Computed values

At the rev-vdW-DF2 level, the band of the O-H stretch of OH bonded to two Al and Hf (one mode per cell) at the reacting site after the step O-H* + Hf(OMe)4 → O-Hf(OMe)3* + MeOH on hydroxylated α-Al2O3(0001) surface with 15.3 bridging OH groups per nm² (1.4 nm² cell) (remark: not checked against measurements; the product may have lower forms) shows an infrared intensity (per cell, field normal to the surface) of 2.0 km/mol.
At the transition-state theory with Eckart tunneling on ωB97M-V//ωB97X-D3(BJ) level, the gas-phase oxidative addition Ru(C2H5)Cp(CO) + HCl → RuH(C2H5)CpCl(CO) (remark: this method missed its lab check on rates; may be far slower at low pressure) shows a log10 of the reaction probability per collision (100 °C, high-pressure limit) of -7.3, a log10 of the reaction probability per collision (200 °C, high-pressure limit) of -6.4, a log10 of the reaction probability per collision (300 °C, high-pressure limit) of -5.8 and a log10 of the reaction probability per collision (400 °C, high-pressure limit) of -5.4.